a-InZnO (In:Zn = 1:2), In atom (bonded to 5 O; 3.84 Å from the defect) at two interstitial H from a split H2 (charge 0; as one H on metal and a hydroxyl; the metals nearest to either H are Zn at 1.6 Å, Zn at 2.4 Å, Zn at 2.4 Å, Zn at 2.5 Å and In at 2.6 Å) by DFT-r2SCAN (remark: not checked against measurements; a learned potential made the glass; with the core hole its sign may differ) → ΔE_B(In 1s, initial state) with respect to the pristine-film In average 0.18 eV, In 1s binding energy shift in the initial-state approximation, relative to the same atom without the defect 0.05 eV
β-Si3N4 (P63/m), C on Si's site, net spin 1 μB at charge +1 and 0 μB at charge 0 by DD-r²SCAN → transition level ε(0/+) measured from the VBM 1.17 eV, transition level ε(0/+) measured down from the CBM 5.78 eV
post-reaction complex of the gas-phase protolysis TaH2(CH3O)3 + H2 → TaH3(CH3O)2 + CH3OH, S = 0 by ωB97M-V//ωB97X-D3(BJ) (remark: not checked against measurements) → relative enthalpy ΔH at 298 K (isolated reactants taken as zero) 71.6 kJ mol⁻¹
aqueous SiF3-SiF3, starting species, no attack yet on the dash-marked bond by ωB97M-V/SMD//B3LYP-D4 → bond order (Wiberg) of the Si–Si linkage to the departing fragment 0.83, IAO charge on the central Si atom 1.69 e, IAO charge on the leaving Si 1.69 e, HOMO level -12.473 eV, lowest unoccupied MO energy (orbital may be spatially diffuse) 0.838 eV
single Bi atom adsorbed on Fe(100) by transition-state theory on RPBE (remark: the same calculation in r2SCAN+rVV10 missed its lab check on barriers; the prefactor is assumed, and may be tenfold off) → exchange rate per path with a surface atom at 25 °C 6.1e-07 s⁻¹, exchange rate per path with a surface atom at 100 °C 0.0033 s⁻¹, exchange rate per path with a surface atom at 250 °C 61 s⁻¹, exchange rate per path with a surface atom at 400 °C 14000 s⁻¹
amorphous In-Ga-Zn-O (In:Ga:Zn = 1:2:1), Ga atom (bonded to 4 O; 3.90 Å from the defect) at an O vacancy holding one H (charge -1; as H on metal; the missing O was bonded to 1 In and 2 Ga; nearest metals Ga at 1.9 Å, Ga at 1.9 Å, Zn at 3.0 Å, Ga at 3.1 Å and Ga at 3.2 Å) by DFT-r2SCAN (remark: not checked against measurements; a learned potential made the glass; it may ionize in a larger cell; metals trap two of the electrons, and in HSE06 such forms are almost never as stable as charge +1; includes a lasting rearrangement of the glass; without the cell's charged background, about 0.2 eV higher per unit of positive charge; with the core hole its sign may differ) → ΔE_B(Ga 1s, initial state) with respect to the pristine-film Ga average 0.03 eV, Ga 1s binding energy shift in the initial-state approximation, relative to the same atom without the defect -0.01 eV
post-reaction complex of the gas-phase protolysis SiF3OCH3 + CH3OH → SiF2(OCH3)2 + HF, S = 0 by ωB97X-D3(BJ) → H–F distance (bond formed in the reaction) 0.95 Å, H–F Mayer BO (bond made in the reaction) 0.93
CH3CH2OH(ads) → CH3CHOH(ads) + H(ads) on the Pt(111) surface by rev-vdW-DF2 (remark: this method missed its lab check) → activation energy from the adsorbed reactant 0.58 eV, transition-state energy referenced to the vapor-phase reactant -0.10 eV
Ru (P63/mmc), Ti-O pair (Ti on Ru's site and interstitial O), 96-site supercell, 1.86 Å apart, sharing no host neighbours, O beside 3 Ru by DFT-r2SCAN → d_min(O-Ru) 1.88 Å
gaseous PCl2(OiPr), name: dichloro(isopropoxy)phosphine by binary-encounter-Bethe (BEB) theory on G0W0 levels//ωB97X-D3(BJ) (remark: not checked against measurements) → electron energy at the ionization cross section maximum 73 eV
Si2N2O (Cmc21), vanadium (V, which isn't a vacancy) on Si's site, charge -1, spin 1, about C1 symmetry, nucleus: Si with 1 O at 1.63 Å and 3 N at 1.67 to 1.74 Å, 3.02 Å from the atom with the most spin by DFT-HSE06 (remark: the isotropic part lacks core polarization) → eigenvalue of A(²⁹Si) closest to zero -10.6 MHz, middle principal silicon-29 HFC value by magnitude -10.7 MHz, ²⁹Si principal hyperfine coupling constant of largest magnitude -13.4 MHz
2H-AlN, substitutional Zn on the Al site paired with substitutional Zn on the Al site (ZnAl–ZnAl), ground-state configuration in each charge state by DFT-r2SCAN (remark: not checked against measurements) → minimum eigenvalue of the elastic dipole tensor P(q = -1), electron chemical potential at the VBM (positive for a defect that expands the host) 0.7 eV, intermediate principal value of the elastic dipole tensor (positive = expansive) for charge state -1, Fermi level at the VBM 13.8 eV, maximum eigenvalue of the elastic dipole tensor P_ij for q = -1 and E_F = E_VBM (positive = expansive) 14.2 eV
slab model of the tetragonal Hf0.5Zr0.5O2 (100) surface (P42/nmc, free-standing, 8 cation layers), -3% equibiaxial strain, adsorbate-free, plane-by-plane Hf/Zr alternation, hkl relative to a 3.6 × 3.6 × 5.2 Å cell by HSE06 on r²SCAN+rVV10 geometries (remark: not checked against measurements; the film left that phase as it relaxed, and what it became depends on the search) → absolute vacuum-level difference between the two surfaces 0.00 eV
breaking of the Ga-O bond in a cluster model of Ga2O3, Ga(OH)2(H2O)-OGa(OH)2(H2O), by aqueous H2O2 along a pathway that preserves the latter's O-O bond, pathway with the entering group first bound to the metal, at 1 M etchant with 3 more explicit waters by ωB97M-V/C-PCM//B3LYP-D4 (remark: this method missed its lab check; includes the metal's uptake of water; the metal may hold too few waters; forms with a further bridge, which can be much lower, were left out) → ΔG for forming the first intermediate, with the bond unbroken and a new non-water ligand on the metal, from the separate reactants at 25 °C -6.8 kJ mol⁻¹
tetragonal (P42/nmc) Hf0.5Zr0.5O2 with La on 6.25% of the cation sites and W on 3.12% of the cation sites, stress-free, one quasi-random Zr15Hf14La2WO64 cell by r²SCAN+rVV10 → effective coordination number of lanthanum 7.8, mean bond length around La 2.418 Å, effective coordination number of hafnium 6.6, mean bond length around Hf 2.134 Å, effective coordination number of zirconium 6.7, mean bond length around Zr 2.155 Å
h-BN (P63/mmc), Be on B's site next to N on B's site, at the measured lattice, charge 0, spin 1/2, about Cs symmetry by PBEsol on HSE06 geometries → total spin population on the B atoms 0.16 electrons, total spin population on the Be atoms 0.01 electrons, total spin population on the N atoms 0.83 electrons